transition-state theory on r²SCAN+rVV10 gives the reaction MoOCl4 → MoCl4* + O* (in which further bonds part too) on TiN(111) slab with F adatoms filling all the positions that would continue the N sublattice (supercell area 0.93 nm², p_gas = 10 Pa) (remark: this method missed its lab check on sticking probabilities; a structure isn't fully relaxed; its electronic state is in doubt; other bonds change too; the path was followed in a higher electronic state; the saddle may be that of another motion) a log10 of the reverse rate constant in s⁻¹ at 250 °C of -4.8 and a decadic logarithm of the reaction probability per incident molecule at 250 °C of 0.0. HSE06-D3(BJ)//r²SCAN+rVV10 predicts that an inhibitor layer of octylphosphonic acid (bound by OctPO3H2 + NH2* → PC8H18O3* + NH3) on NH2/NH-terminated amorphous Si3N4 (4.3 NH2/nm², 4.3 NH/nm²) (surface cell area 1.16 nm²) (remark: r2SCAN+rVV10 missed its lab check on layers' densities and losses; one patch of a glass that a learned potential made; the slab has a lower form) has a saturation coverage, until sites run out or further molecules gain over 0.9 eV less than the first of 4.3 molecules per nm². r²SCAN+rVV10 predicts that bis(ethylcyclopentadienyl)ruthenium adsorbed on a full inhibitor layer of butanoic acid (bound by nPrCOOH → C4H7O2* + ½ H2; 6.1 per nm²), less one molecule per cell, on bare Cu(111) slab (surface cell area 1.48 nm²) (remark: the inhibitors move aside, over an unknown barrier) has a shortest carbon–hydrogen distance, from the molecule to an inhibitor of 2.65 Å, a vertical distance of the precursor's Ru above the undisturbed layer's highest heavy atom of 2.9 Å and a net Bader charge of the adsorbed molecule of 0.01 e. transition-state theory on r²SCAN+rVV10 gives the reaction Hf(NMe2)4 → C8H23HfN4* + H* (by C-H scission; Hf(NMe2)4 = tetrakis(dimethylamido)hafnium) on clean RuO2(110) (supercell area 1.18 nm², p_gas = 10 Pa) (remark: this method missed its lab check on sticking probabilities; r2SCAN+rVV10's magnetism here may be an artefact; with estimated vibrations) a log10 of the frequency factor for reaction of the adsorbed molecule in s⁻¹ at 250 °C of 13.0 and a base-10 logarithm of the unimolecular rate constant from the adsorbed state in s⁻¹ at 250 °C of 10.5.